Calculated properties

When Ba2C3 (space group Pnnm) is calculated with HSE06, the formation energy from the elements is -0.06 eV atom⁻¹.
We ran r2SCAN on AsC<sub>2</sub>CdNb<sub>4</sub> (space group P-6m2, no. 187) and found that its formation energy from the elements is -0.61 eV atom⁻¹.
When ClCs<sub>3</sub>O<sub>4</sub>S (space group P-43m, no. 215) is calculated with r2SCAN+rVV10, the formation energy from the elements is -2.03 eV atom⁻¹.
We ran r2SCAN on LuGaO3 (space group C2/m) and found that its formation energy from the elements is -2.87 eV atom⁻¹.